Simulation summary

formula & symmetry & system & functional & result \\
\hline
Ru$_5$Ir & Cmmm, #65 & under 6 GPa pressure & DFT (r2SCAN) & maximum distance from Ru to its first-shell neighbors 2.679 Å; relative volume change -1.669 % \\
CuCoRu$_2$W$_4$ & Amm2, #38 & - & DFT (r2SCAN) & maximum distance from Ru to its first-shell neighbors 2.749 Å \\
Ru$_2$Cr & C2/m, #12 & under biaxial strain of +2.4% in the (001) plane & DFT (r2SCAN) & maximum distance from Ru to its first-shell neighbors 2.736 Å; (001) out-of-plane strain -1.939 % \\
RuZrSi & Pnma, #62 & -2.4% strain applied along the [001] axis & DFT (r2SCAN) & maximum distance from Ru to its first-shell neighbors 2.473 Å; mean strain normal to the load axis 1.036 % \\
CoRu$_8$Nb$_2$Ta & Cm, #8 & under biaxial strain of -1% in the (001) plane & DFT (r2SCAN) & maximum distance from Ru to its first-shell neighbors 2.784 Å; (001) out-of-plane strain 0.681 % \\
Ca2RuCoSn4 & Amm2 & - & DFT (r2SCAN) & maximum distance from Ru to its first-shell neighbors 3.252 Å \\
Sb$_2$RuFeO$_6$ & Cm, #8 & -4.5% strain applied along the [100] axis & DFT (r2SCAN) & maximum distance from Ru to its first-shell neighbors 2.108 Å; mean strain normal to the load axis 1.373 % \\
RuPd3Ge4 & Pm & +3% biaxial strain in the (001) plane & DFT (r2SCAN) & maximum distance from Ru to its first-shell neighbors 2.579 Å; (001) out-of-plane strain -2.865 % \\